We ran GGA-PBEsol on Ba$_{5}$Mg (P4/mmm, No. 123) and found that its elastic stiffness c33 is 10.67 GPa, its elastic stiffness c44 is 10.28 GPa, its Voigt-Reuss-Hill Poisson ratio ν$_{VRH}$ is 0.227, its isotropic aggregate V$_{P}$ is 2.181 km s⁻¹, its transverse acoustic velocity v$_{T}$ in polycrystalline form is 1.296 km s⁻¹ and its θ$_{D}$ from the mean sound velocity is 114.3 K.

When a (001)-oriented surface of YNiAl$_{3}$ (Pnma, No. 62) (21.1 Å thick film) is calculated with GGA-PBEsol, the computed bandgap energy is 0.0 eV.

When Sc$_{3}$Ni$_{2}$Ga (P4/mmm, No. 123) is calculated with OFR2 (remark: doubtful: it includes the strain energy of another functional's geometry), the formation energy from the elements is -0.5 eV atom⁻¹.

We ran MVS on Pt2CuAl (P4/mmm) and found that its DOS within ~0.4 eV of E$_{F}$ is 0.203 states/eV per atom.

When K4Ag2Au2SeS3 (Imm2) is calculated with GGA-PBEsol, the cell volume per atom is 25 Å³ per atom.

When CrPd4Au4 (I4/mmm) is calculated with BEEF-vdW (remark: not the ground state; doubtful: it includes the strain energy of another functional's geometry), the formation energy from the elements is -0.1 eV atom⁻¹.

We ran HSE on a (110)-oriented surface of ordered Cd$_{0.5}$Zn$_{0.5}$S (Pmn2$_{1}$, No. 31) (13.7 Å thick film) and found that its surface energy is 0.4 J m-2.

When a 2D sheet of ordered Hf$_{0.6}$Zr$_{0.4}$S$_{0.4}$Se$_{1.6}$ (Cm, No. 8) (2 monolayers) is calculated with rVV10, the computed min. direct gap is 0.601 eV.

We ran SevenNet-0 (machine-learned potential) on a (11-20)-oriented surface of MgPbSSe (P-6m2, No. 187) (3.9 Å thick film) and found that its surface energy is 0.1 J m-2.

When a neutral S-on-Mo antisite (site 1 of 2) in VMo$_{2}$NbS$_{8}$ (Cm, No. 8) (24 atoms per supercell, pure elements as reference) is calculated with r²SCAN+D3(BJ), the formation energy is 4.9 eV.

When a neutral native Sr interstitial in SrRhAs (P6$_{3}$/mmc, No. 194) (24 atoms per supercell) is calculated with HSE12, the DOS within ~0.4 eV of E$_{F}$ is 0.412 states/eV per atom.

When a (001)-oriented surface of BeTlBr$_{3}$ (C2/m, No. 12) (16.3 Å thick film) is calculated with HSE, the surface energy is 0.0 J m-2.